DFT results

We ran r2SCAN meta-GGA on Sr2ScSbO6 (P21/c) and found that its computed Eg^dir is 4.54 eV.
When tetragonal Pd2NiZr (I4/mmm) is calculated with r2SCAN meta-GGA, the formation energy per atom is -0.60 eV/atom.
We ran r2SCAN meta-GGA on monoclinic BeRb2SiO4 (C2) and found that its formation energy per atom is -2.58 eV/atom.
When Li3TaO4 (C2/m) is calculated with r2SCAN meta-GGA, the ρ is 6.00 g/cm^3, the decomposition energy (negative if stable) is -29 meV atom⁻¹ and the energy of cohesion is 5.72 eV/atom.
When tetragonal CdTl2SiTe4 (I-42m) is calculated with DFT (PBEsol), the ρ is 7.26 g/cm^3. In experiments on CdTl2SiTe4 (I-42m), the density is 7.075 g/cm³ (tetragonal, X-ray density).
When tetragonal In2MgTe4 (I-4) is calculated with G0W0@r²SCAN (with r²SCAN's spin-orbit coupling added), the computed lowest direct energy gap at the G0W0 level including spin–orbit interaction is 2.10 eV and the computed G₀W₀+SOC gap difference Eg(direct) − Eg(fundamental) is 0.00 eV.
We ran Boltzmann equation in PET-MAD, on a structure that the potential relaxed and DFT didn't on tetragonal Bi2LaO4I (P4/mmm) (temperature: 300) and found that its isotropic average of the lattice thermal conductivity κl at 300 K from MLP-based BTE calculations is 5.59 W/(m K), its largest principal value of the lattice thermal conductivity tensor at 300 K (machine learning interatomic potential, phonon BTE) is 8.08 W/(m K), its lattice thermal conductivity along the least conductive direction at 300 K (BTE, machine-learned potential) is 0.59 W/(m K), its MLIP-based Boltzmann-transport lattice thermal conductivity anisotropy (highest/lowest direction) at 300 K is 13.72, its isotropic average of κl at 300 K in the absence of isotopic disorder (MLFF-based Boltzmann transport calculation) is 5.59 W/(m K) and its mean frequency-normalised phonon linewidth at 300 K from MLIP-based Boltzmann transport is 3.4 %.
When tetragonal TlS (I4/mcm) is calculated with DFT-LDA, the absorption length at 30.4 nm (TDDFT) is 22.1 nm, the absorption length at 58.4 nm (TDDFT) is 18.3 nm, the reflectivity at 30.4 nm (TDDFT) is 0.39 %, the reflectivity at 58.4 nm (TDDFT) is 2.6 % and the α⁻¹(30.4 nm)/α⁻¹(58.4 nm) is 1.2.
We ran r2SCAN meta-GGA on trigonal SnK2As2S6 (P-3) and found that its effective hole mass mh* along the direction of largest mass is 5.73 mₑ, its vertical energy spacing from the valence band edge to the next band below is 0.37 eV, its smallest vertical gap to the next band up among states near the conduction band edge is 1.42 eV and its smallest energy separation to the next band among states near the valence band maximum is 0.16 eV.
We ran r²SCAN+rVV10 on In2Te (P-3m1) and found that its cell volume per atom is 30.1 Å³/atom.
When PdAu2Cd (P4/mmm) (wavelength: 633, thickness: 10) is calculated with r²SCAN, from the optical spectrum, the Drude plasma frequency is 6.19 eV.
We ran r²SCAN+rVV10 on AgI (P63/mmc) and found that its εs is 16.0. In the lab, AgI (sphalerite, F-43m) shows a static permittivity of 10.
We ran r2SCAN meta-GGA on orthorhombic SnNi2Y2 (Immm) and found that its total magnetic moment per atom is 0.00 μ_B/atom.
When trigonal Ga2LiGe2 (P3m1) is calculated with r²SCAN+rVV10, the ρ is 5.02 g/cm^3, the energy of cohesion is 3.30 eV/atom and the N(EF) is 0.316 per eV per atom.
We ran r²SCAN+rVV10 on rhombohedral AgGe2SbTe4 (R3m) and found that its ρ is 6.74 g/cm^3 and its energy of cohesion is 3.07 eV/atom.
We ran r2SCAN meta-GGA on ScAl3O3N2 (R3m) and found that its computed band-gap energy is 3.32 eV.
We ran r2SCAN meta-GGA on orthorhombic Ga2Ti (Cmmm) and found that its current spin polarisation (positive for majority spin) is 0.0 %.
We ran r2SCAN meta-GGA on orthorhombic SnF2 (Fdd2) and found that its ρ is 4.65 g/cm^3 and its energy of cohesion is 4.03 eV/atom. As measured, SnF2 (C2/c) has a cohesive energy of 3.81 eV per atom (heats of formation). As measured, SnF2 (monoclinic, C2/c) has a density of 4.78 g/cm³ (292 K).
When Ba2Ni2S (R-3m) is calculated with r²SCAN+rVV10, the formation energy per atom is -0.80 eV/atom.
When cubic ZrCu4Te4 (P-43m) is calculated with HSE06 hybrid DFT, the computed Eg^dir is 2.26 eV.
When orthorhombic Cs2C2 (Immm) is calculated with r²SCAN+rVV10, the total magnetic moment per atom is 0.00 μ_B/atom.
We ran r²SCAN with spin-orbit coupling on rhombohedral Ir2TiHfAs2 (R3m) and found that its conduction-band-edge spin splitting calculated with r²SCAN is 0.000 meV, its r²SCAN spin-splitting energy ΔE at the VBM is 2 meV, its αR (CBM, r2SCAN) is 0.02 eV Å, its r2SCAN Rashba coefficient αR at the valence band maximum is 0.07 eV Å and its valley splitting Δv of the valence band edge at the r²SCAN level is 0.000 meV.
We ran r²SCAN, from the optical spectrum on tetragonal HgMg2Sr2 (I4/mmm) and found that its Drude plasma frequency is 4.81 eV.
When hexagonal In5TaS2 (P-6m2) is calculated with DFT (PBEsol), the e-ph-limited resistivity at 300 K, minimised over current direction is 18.65 uOhm cm, the ratio of the largest to the smallest principal resistivity is 3.70, the resistivity due to phonon scattering at 77 K, calculated with Ziman's formula is 5.53 uOhm cm, the phonon-limited temperature coefficient of resistivity α (300 K) is 0.34 % per K, the Drude scattering time τ at 300 K is 5.5 fs and the PBEsol plasma energy is 6.00 eV.